DFT results

At the LDA level, Pd$_2$V [Immm] (-0.8% uniaxial strain along [001]) shows a density of states within about 0.2 eV of the Fermi level of 0.848 states/eV per atom and a mean Fermi velocity of 3.946 10⁵ m/s.